DFT results

Crystal, Case, Functional, Remark, Forward energy barrier [eV], "Back-reaction barrier, Eb,rev [eV]"
C dangling bond back-bonded to three Si atoms near the Al2O3/4H-SiC(0001) interface, "0.9 Å into the 4H-SiC from interface 2, the C face, (000-1), of 4H-SiC against Al2O3, total charge 0, reaction: C-H → bare C + H on a nearby anion", RPBE, one path at one site in one model; a higher saddle may be missing; the same calculation in HSE06 missed its lab check, 3.65, 0.84